First-principles data

tetragonal COTi2 [No. 141], P replacing C, sublattice concentration 1/8 | r²SCAN | substitutional energy: 2.0 eV
hexagonal AuLaSn [No. 186] | GGA-PBEsol | heat of formation: -0.9 eV per atom
lacunar spinel GaSe8V4 [No. 216] | PBEsol+DMFT | max. long-lived d moment (PM state): 0.906 μB | max. instantaneous d moment: 2.027 μB
hexagonal GaHf4InN2 [No. 187], (11-20) slab, 4.8 Å thick film | HSE | calculated E_gap: 0.0 eV
hexagonal KMo3Te3 [No. 176] | GGA-PBEsol | C44: 18.14 GPa | isotropic Poisson ratio (VRH): 0.245 | speed of sound (longitudinal, polycrystalline): 2.963 km/s | transverse acoustic velocity v_T in polycrystalline form: 1.722 km/s | Debye temperature from elastic wave velocities: 191.9 K
tetragonal NbTi [No. 139], (110) slab, 8.2 Å thick film | r2SCAN+SOC | WF: 3.4 eV
LaMn12 [I4/mmm] | MACE-MPA-0 (machine-learned potential) | C44: 74.74 GPa | isotropic Poisson ratio (VRH): 0.249
orthorhombic AsOY [No. 44], (100) slab, 5.9 Å thick film | r²SCAN (remark: doubtful: the cell's symmetry or starting geometry may have kept it from a lower structure) | near-Fermi-level density of states (DOS, window half-width ≈ 0.2 eV): 0.263 states/eV per atom